Computed values

compound; symmetry; system; functional; remark; result
chlorinated monoclinic HfO2(-111), with 2.3 terminal Cl and 6.9 bridging Cl per nm²; -; bis(ethylcyclopentadienyl)ruthenium adsorbed, 1.31 nm² cell, gas at 10 Pa; transition-state theory on HSE06-D3(BJ)//r²SCAN+rVV10; "not checked against measurements; includes the strain of a crowded layer"; log10 of the equilibrium fractional coverage by the intact molecule at 250 °C, ignoring reactions -6.1
gas-phase reaction GeI4 + H2O → GeI3(OH) + HI; -; -; transition-state theory on PBE0-D3(BJ); "not checked against measurements; the barrier from the reactants' complex may be much higher"; "log10(k′/s⁻¹), with k′ the pseudo-first-order rate constant at 100 Pa co-reactant and 200 °C -7.8; log10(k′/s⁻¹), with k′ the pseudo-first-order rate constant at 100 Pa co-reactant and 300 °C -5.9; log10(k′/s⁻¹), with k′ the pseudo-first-order rate constant at 100 Pa co-reactant and 400 °C -4.6"
the aqueous cleavage of the Si-O bond of Si(CH3)(OH)2-OSiH3 (a cluster model of a low-k organosilicate) by water (helped by H2SO4); -; 3 further explicit waters, etchant at 1 mol/L, its parts already together, associative path; LC-ωPBE-D3(BJ)/SMD//B3LYP-D4; this method missed its lab check; relative Gibbs energy of the post-reaction complex (25 °C, separated reactants as zero) 29.4 kJ mol⁻¹
non-crystalline SiO2 carrying 4.1 OH per nm² of surface; -; "N atom (in C2H8NSi; bonded to 2 C and Si; accepting an H bond from O) of the adsorbed product of the step O-SiH(NMe2)2* → O-SiH2(NMe2)* + MeN=CH2 (earlier: SiH(NMe2)3 binds at O-H and loses NMe2 as HNMe2), coverage = 0.69/nm2"; r²SCAN on r²SCAN+rVV10 geometries; "one small patch, and a learned potential made the glass; the surface is metastable, as it has a lower form; the product may have lower forms"; "Bader charge on N in the ground state -1.52 e; Bader charge of N with the core hole (hole charge included) -1.33 e; adsorbate Bader electron gain in the core-hole state (overstates charge transfer) 0.13"
lone Ru adatom on stepped Ir(111) at the B step (triangular microfacet); -; -; PBEsol; "the same calculation in r2SCAN+rVV10 missed its lab check on barriers; functionals disagree on its spin"; "terrace hopping barrier, upper terrace 0.370 eV; diffusion barrier for hopping along the lower step edge 0.767 eV; Ea for step descent by hopping (initial state at the upper step edge) 0.342 eV; ES barrier for descent by hopping, E_saddle(step) − E_saddle(terrace) 0.043 eV; step-down diffusion barrier via atomic exchange, relative to the upper-edge site 0.401 eV; Ehrlich–Schwoebel barrier for exchange (step-descent saddle energy minus terrace saddle energy) 0.102 eV"
Al7BN8; Cm; Mo substitutional on B (Mo_{B}), ordered alloy; r²SCAN with HSE06 band edges; -; "zero-phonon line for hole capture in charge state 0 3.45 eV; Franck–Condon shift for hole capture at charge 0 0.80 eV; average phonon energy for hole capture in charge state 0 83 meV; Huang–Rhys factor (lower bound) for hole capture in the 0 charge state 9.6; ΔEb (classical, nonradiative hole capture, q = 0) 2.21 eV; emission FWHM at 300 K for hole capture in charge state 0 0.63 eV"
ZnInGaO4; R3m; Fe substitutional on Zn (Fe_{Zn}), ordered approximant, q = +1 defect with 5 unpaired e⁻, 1E20 defects/cc, free-carrier scattering not included; PBEsol (partly with r²SCAN force constants) + T-matrix and Boltzmann transport; "the same calculation in r2SCAN missed its lab check on dopants that give free carriers; leaves out scattering by the defect's spin or reorientation; the real, disordered material conducts heat much less well"; "average phonon-defect scattering rate at 0.5 THz due to the mass difference only 0.00012 ns⁻¹; average phonon-defect scattering rate at 1 THz due to the mass difference only 0.0020 ns⁻¹; average phonon-defect scattering rate at 1.5 THz due to the mass difference only 0.011 ns⁻¹; average phonon-defect scattering rate at 2 THz due to the mass difference only 0.051 ns⁻¹; average phonon-defect scattering rate at 3 THz due to the mass difference only 0.88 ns⁻¹; average phonon-defect scattering rate at 4 THz due to the mass difference only 2.8 ns⁻¹"
HfZrO4; Pc; vacancy of O next to a vacancy of O, polar orthorhombic phase, Hf and Zr in alternate (001) planes, charge -1, spin 1/2, on the O site with 2 Hf and 2 Zr at a mean 2.19 Å and the O site with 2 Hf and 2 Zr at a mean 2.19 Å, about C1 symmetry, nucleus: Zr with 6 O at 2.09 to 2.33 Å, 3.44 Å from the atom with the most spin; DD-PBE0 on HSE06 geometries; "hardly checked against measurements for such a metal; this charge is never the stable one; much of the isotropic part may be the PAW potential's error; the isotropic part is numerically unsure by about 3 MHz; the orbital term is left out, and may be large; the isotropic part lacks core polarization"; a_iso(⁹¹Zr) 13.1 MHz
RhAl; Pm-3m; freestanding 0.63-nm-thick (110)-oriented thin film, 3-atomic-layer slab, ordered F adsorption on the top side at a coverage of 8 × 10¹⁴ atoms/cm²; r2SCAN; not checked against measurements; adsorption energy per F atom relative to ½ F2 (negative = bound, no ZPE) -3.74 eV
gaseous YOBr⁻; -; doublet, anion of: bromooxoyttrium; ωB97X-D3(BJ); -; ZPE correction 0.072 eV
rhombohedral LaAlO3; R-3c; missing La atom (V_{La}), most stable configuration of each charge state; HSEsol; not checked against measurements; (2-/3-) triple acceptor level above the valence band 0.72 eV
Si(100)-(2×1), with one H on each dimer atom, after adsorbing 0.8 HCl per nm²; -; 1.18 nm² cell; HSE06//r²SCAN+rVV10; "a rebuilt layer, which a real surface needn't reach; r2SCAN+rVV10 missed its lab check on level shifts"; "slab VBM vs. vacuum -5.69 eV; conduction band minimum of the slab relative to vacuum -3.80 eV"